DFT-PBEsol predicts that a neutral Cs-on-Rb antisite defect in CsRbKCrF6 [#216] (simulation box of 40 atoms) has a theoretical maximum gap around the Fermi energy of 2.285 eV and a theoretical E_LUMO − E_HOMO of 2.285 eV. DFT-PBE gives P substituting for Se in AgCrSSe [R3m] (1 in 7) an energy of substitution of 0.71 eV.